alpha-moly disilicide, Si vacancy (V(Si)); DFT-PBEsol (remark: not checked against measurements); relaxation volume -3.3 Å³; slope of the formation energy with tensile biaxial strain in the (001) plane 253 meV/%; slope of the formation energy with tensile strain under uniaxial stress along [100] 94 meV/%